Computed values

orthorhombic WZnMg2N4 [Pmn21], (110) surface by r²SCAN+rVV10 => surface energy 1.36 J m-2
rhombohedral PaLuO4 [R-3m] by DFT (r2SCAN) => ΔE_f -3.96 eV atom⁻¹
triclinic TcTi11Pb12O35F [P1] by hybrid DFT (HSE06) => calculated bandgap energy 2.71 eV
Ti3WC4 [R-3m], (10-17) surface by DFT (r2SCAN) => surface energy 2.60 J m-2